Calculated properties

- Br3 Cs1 K2 (Immm): HSE06 calculated largest energy gap near the Fermi level 5.397 eV, calculated energy gap between occupied and unoccupied states 5.397 eV
- Ba2CuO2F (R-3m): HSE06 calculated largest energy gap near the Fermi level 3.938 eV, calculated energy gap between occupied and unoccupied states 3.938 eV
- Bi2 Sb4 Se1 Te8 (P3m1), Cuᵢ⁰ defect, 45-atom host supercell: HSE06+D3(BJ) calculated largest energy gap near the Fermi level 0.544 eV, calculated energy gap between occupied and unoccupied states 0.000 eV
- Mg4 O7 Zn3 (Imm2), N_{O} defect (site 4 of 7), 7.14% N doping: LDA calculated largest energy gap near the Fermi level 1.926 eV, calculated energy gap between occupied and unoccupied states 0.000 eV
- CaSnAs2O8 (C2/m), neutral O vacancy (site 3 of 3), 48-atom cell: HSE06 calculated largest energy gap near the Fermi level 3.925 eV, calculated energy gap between occupied and unoccupied states 3.925 eV
- Hg1 Nb2 S8 Tl5 (C2), close dopant pair: rMS-RPBEl calculated largest energy gap near the Fermi level 1.503 eV, calculated energy gap between occupied and unoccupied states 1.503 eV
- Cd1 Hg1 S2 (Pna2₁): HSE06 calculated largest energy gap near the Fermi level 1.317 eV, calculated energy gap between occupied and unoccupied states 1.317 eV
- Ga5 In1 Sb6 (P2), Si_{Sb} defect (next to 3 Ga and 1 In), 1 out of 12: r2SCAN+D3(BJ) calculated largest energy gap near the Fermi level 0.498 eV, calculated energy gap between occupied and unoccupied states 0.000 eV